At the HSE06 with spin–orbit coupling level, valence-band holes in trigonal Sr₃Ga₃Ge₂SbO₁₄ [P321, no. 150] (remark: The holes are so heavy that they may hop rather than move in bands, which the calculation assumes) shows a Seebeck coefficient at 600 K (doping 1e+18 per cm³) of 822 μV/K, a Seebeck coefficient at 600 K (doping 1e+19 per cm³) of 624 μV/K, a Seebeck coefficient at 600 K (doping 1e+20 per cm³) of 425 μV/K and a Seebeck coefficient at 600 K (doping 1e+21 per cm³) of 225 μV/K.

At the r²SCAN with spin–orbit coupling level, valence-band holes in orthorhombic SrCaZnP₂ [Cmc2₁, no. 36] (remark: The undoped crystal's own electrons and holes change the coefficient by 10 μV/K or more up to 10¹⁸ per cm³ at 600 K and up to 10¹⁹ at 900 K, and the second set's often at heavier doping and lower temperature too. Those values hang on the gap, and on giving electrons and holes the same relaxation time. r2SCAN usually makes a gap too narrow. HSE06 gives these bands a gap of 0.99 eV) shows a Seebeck coefficient at 600 K (doping 1e+18 per cm³) of 493 μV/K, a Seebeck coefficient at 600 K (doping 1e+19 per cm³) of 330 μV/K, a Seebeck coefficient at 600 K (doping 1e+20 per cm³) of 155 μV/K and a Seebeck coefficient at 600 K (doping 1e+21 per cm³) of 55 μV/K.

According to HSE06 with spin–orbit coupling, electrons in LiBaB3S6 [Cc] has a Seebeck coefficient at 600 K (doping 1e+18 per cm³) of -714 μV/K, a Seebeck coefficient at 600 K (doping 1e+19 per cm³) of -516 μV/K, a Seebeck coefficient at 600 K (doping 1e+20 per cm³) of -317 μV/K and a Seebeck coefficient at 600 K (doping 1e+21 per cm³) of -116 μV/K.

According to HSE06 with spin–orbit coupling, n-type carriers in triclinic CsB₉H₁₄ [P1̄, no. 2] has a Seebeck coefficient at 600 K (doping 1e+18 per cm³) of -727 μV/K, a Seebeck coefficient at 600 K (doping 1e+19 per cm³) of -528 μV/K, a Seebeck coefficient at 600 K (doping 1e+20 per cm³) of -330 μV/K and a Seebeck coefficient at 600 K (doping 1e+21 per cm³) of -132 μV/K.

At the HSE06 with spin–orbit coupling level, n-type carriers in rhombohedral TeSe₂ [R3̄m, no. 166] shows a Seebeck coefficient at 600 K (doping 1e+18 per cm³) of -180 μV/K, a Seebeck coefficient at 600 K (doping 1e+19 per cm³) of -187 μV/K and a Seebeck coefficient at 600 K (doping 1e+20 per cm³) of -79 μV/K.

According to r²SCAN with spin–orbit coupling, holes in Lu2ZnO4 [C2/m] has a Seebeck coefficient at 600 K (doping 1e+18 per cm³) of 798 μV/K, a Seebeck coefficient at 600 K (doping 1e+19 per cm³) of 600 μV/K, a Seebeck coefficient at 600 K (doping 1e+20 per cm³) of 404 μV/K and a Seebeck coefficient at 600 K (doping 1e+21 per cm³) of 218 μV/K.

At the r²SCAN with spin–orbit coupling level, n-type carriers in tetragonal FeAl₃ [P4₂/mnm, no. 136] (remark: The undoped crystal's own electrons and holes change the coefficient by 10 μV/K or more up to 10¹⁸ per cm³ at 300 K, up to 10²⁰ at 600 K and up to 10²⁰ at 900 K, and the second set's often at heavier doping and lower temperature too. Those values, of which some even have their sign reversed, hang on the gap, and on giving electrons and holes the same relaxation time. HSE06 gives these bands a gap of 0.65 eV) shows a Seebeck coefficient at 600 K (doping 1e+18 per cm³) of 111 μV/K, a Seebeck coefficient at 600 K (doping 1e+19 per cm³) of -35 μV/K, a Seebeck coefficient at 600 K (doping 1e+20 per cm³) of -269 μV/K and a Seebeck coefficient at 600 K (doping 1e+21 per cm³) of -137 μV/K.

At the r²SCAN with spin–orbit coupling level, valence-band holes in hexagonal SrAgBi [P6₃/mmc, no. 194] (remark: The undoped crystal's own electrons and holes change the coefficient by 10 μV/K or more up to 10¹⁹ per cm³ at 300 K, up to 10²⁰ at 600 K and up to 10²⁰ at 900 K, and the second set's often at heavier doping and lower temperature too. Those values, of which some even have their sign reversed, hang on the overlap, and on giving electrons and holes the same relaxation time. r2SCAN can close a real gap) shows a Seebeck coefficient at 600 K (doping 1e+18 per cm³) of -71 μV/K, a Seebeck coefficient at 600 K (doping 1e+19 per cm³) of -58 μV/K and a Seebeck coefficient at 600 K (doping 1e+20 per cm³) of 43 μV/K.

According to HSE06 with spin–orbit coupling, holes in Ba3Cu2Sc2O5S2 [I4/mmm] has a Seebeck coefficient at 600 K (doping 1e+18 per cm³) of 661 μV/K, a Seebeck coefficient at 600 K (doping 1e+19 per cm³) of 463 μV/K, a Seebeck coefficient at 600 K (doping 1e+20 per cm³) of 265 μV/K and a Seebeck coefficient at 600 K (doping 1e+21 per cm³) of 78 μV/K.

According to r²SCAN with spin–orbit coupling, holes in FeB-type HfSi [Pnma] (remark: The undoped crystal's own electrons and holes change the coefficient by 10 μV/K or more up to 10²¹ per cm³ at 300 K, up to 10²¹ at 600 K and up to 10²¹ at 900 K, and the second set's often at heavier doping and lower temperature too. Those values, of which some even have their sign reversed, hang on the overlap, and on giving electrons and holes the same relaxation time. HSE06 gives these bands no gap) has a Seebeck coefficient at 600 K (doping 1e+18 per cm³) of -27 μV/K, a Seebeck coefficient at 600 K (doping 1e+19 per cm³) of -27 μV/K, a Seebeck coefficient at 600 K (doping 1e+20 per cm³) of -25 μV/K and a Seebeck coefficient at 600 K (doping 1e+21 per cm³) of 2 μV/K.

According to r²SCAN with spin–orbit coupling, valence-band holes in hexagonal AgF [P6₃/mmc, no. 194] (remark: The undoped crystal's own electrons and holes change the coefficient by 10 μV/K or more up to 10¹⁹ per cm³ at 300 K, up to 10²⁰ at 600 K and up to 10²¹ at 900 K, and the second set's often at heavier doping and lower temperature too. Those values, of which some even have their sign reversed, hang on the gap, and on giving electrons and holes the same relaxation time. r2SCAN usually makes a gap too narrow. HSE06 gives these bands a gap of 1.43 eV) has a Seebeck coefficient at 600 K (doping 1e+18 per cm³) of -99 μV/K, a Seebeck coefficient at 600 K (doping 1e+19 per cm³) of -85 μV/K, a Seebeck coefficient at 600 K (doping 1e+20 per cm³) of 116 μV/K and a Seebeck coefficient at 600 K (doping 1e+21 per cm³) of 245 μV/K.

At the HSE06 with spin–orbit coupling level, valence-band holes in tetragonal ordered MgSe₀.₂S₀.₈ [I4/mmm, no. 139] shows a Seebeck coefficient at 600 K (doping 1e+18 per cm³) of 702 μV/K, a Seebeck coefficient at 600 K (doping 1e+19 per cm³) of 504 μV/K, a Seebeck coefficient at 600 K (doping 1e+20 per cm³) of 311 μV/K and a Seebeck coefficient at 600 K (doping 1e+21 per cm³) of 145 μV/K.